Calculated properties

r²SCAN with half a core hole gives an O atom (neighbours Ga at 1.92 Å (which has 4 O), Ga at 1.94 Å (4 O), Zn at 2.00 Å (3 O), Zn at 2.34 Å (4 O); 2.68 Å from the defect) at an O vacancy (charge 0; the missing O was bonded to 2 In and 2 Zn; nearest metals In at 1.7 Å, Zn at 1.9 Å, In at 2.1 Å, Zn at 2.1 Å and Ga at 3.4 Å) in InGaZnO4 (amorphous, low density, 5.24 g/cm³) (1 eV broadening, energy scale calibrated to ZnO's measured peak) (remark: such values missed their lab check; a learned potential made the glass) a leading-edge position of the O K-edge XAS at σ_abs = 0.25 Mb of 532.23 eV, an O K-edge XAS centroid (528–548 eV) of 539.00 eV, an energy position of peak 1 of 3 in the O K-edge X-ray absorption near-edge structure of 534.3 eV, an energy of the 2nd of 3 peaks in the O K-edge XANES of 539.3 eV and an O K-edge XANES peak position (peak 3 of 3) of 542.0 eV.